DFT results

Cu4LiAl in C2/m / r2SCAN / electronic DOS in a window of about ±0.2 eV centered on the Fermi energy: 0.285 states/eV per atom / arithmetic mean of the Voigt and Reuss shear moduli: 45.09 GPa / E_Hill: 119.7 GPa / νH: 0.327 / vL (polycrystal): 5.148 km s⁻¹ / S-wave velocity of the polycrystalline material: 2.610 km s⁻¹
PdAu4 in Immm / PBEsol / electronic DOS in a window of about ±0.2 eV centered on the Fermi energy: 0.314 states/eV per atom / arithmetic mean of the Voigt and Reuss shear moduli: 28.56 GPa / E_Hill: 81.41 GPa / νH: 0.425 / vL (polycrystal): 3.487 km s⁻¹ / S-wave velocity of the polycrystalline material: 1.258 km s⁻¹
Zn8Pb in I4/mmm / SOGGA / electronic DOS in a window of about ±0.2 eV centered on the Fermi energy: 0.282 states/eV per atom
BaCd4GeSi2 in P4/mmm / r2SCAN / electronic DOS in a window of about ±0.2 eV centered on the Fermi energy: 0.232 states/eV per atom / arithmetic mean of the Voigt and Reuss shear moduli: 27.84 GPa / E_Hill: 71.81 GPa / C11: 86.00 GPa / C12: 38.08 GPa / C13: 44.39 GPa
V5Ru3 in P4/mmm / TPSS / electronic DOS in a window of about ±0.2 eV centered on the Fermi energy: 1.091 states/eV per atom
B19 MoPt, (001) biaxial strain, ε = +3% / HSE06 / electronic DOS in a window of about ±0.2 eV centered on the Fermi energy: 0.520 states/eV per atom / ⟨vF⟩: 4.616 10⁵ m/s
PdPt4 in C2/m, at 12 GPa / PBEsol / electronic DOS in a window of about ±0.2 eV centered on the Fermi energy: 1.729 states/eV per atom
ScHf2VC4 in P2/m, (010) biaxial strain, ε = -1.5% / PBEsol / electronic DOS in a window of about ±0.2 eV centered on the Fermi energy: 0.193 states/eV per atom / energy relative to the unstrained structure: 8.795 meV per atom / average in-plane normal stress (+ tensile, − compressive): -8.477 GPa